melt-quenched amorphous InGaZnO4 (quench rate 270 K/ps), In atom (bonded to 5 O; to 6 O without the defect; 3.33 Å from the defect) at an O vacancy holding two H (charge +2; as one H on metal and a hydroxyl; the missing O was bonded to 2 In and 2 Zn; nearest metals Zn at 1.7 Å, Zn at 1.9 Å, In at 2.9 Å, In at 3.4 Å and Ga at 3.5 Å) by r2SCAN meta-GGA (remark: not checked against measurements; a learned potential made the glass; includes a lasting rearrangement of the glass; without the cell's charged background, about 0.2 eV higher per unit of positive charge; with the core hole its sign may differ) → ΔE_B(In 1s, initial state) with respect to the pristine-film In average 0.21 eV, defect-induced initial-state shift in the In 1s binding energy of the same atom 0.58 eV